We ran MACE-MPA-0 (machine-learned potential) on tetragonal Cs3Ag2I (space group P4/mmm) and found that its volume is 48 Å³ per atom.
When orthorhombic Pb3ZnSSe3 (space group Amm2) (at 1 GPa) is calculated with r²SCAN, the volume is 27 Å³ per atom.